Simulation summary

| compound | case | functional | remark | H-C distance of the bond formed in the reaction, in the product geometry [angstrom] | Mo-H distance of the bond formed in the reaction, in the product geometry [angstrom] |
|---|---|---|---|---|---|
| hydroxylated monoclinic ZrO2(-111), with 4.5 bridging OH per nm², carrying the product of Mo(PhEt)2 → Mo(PhEt)* + PhEt | reaction Mo(PhEt)* + H2 → MoH(PhEt·H)*, simulation cell cross-section 1.33 nm² | r²SCAN+rVV10 | the path runs on past a lower product; the precursor's own reaction is doubtful | 1.09 | 1.86 |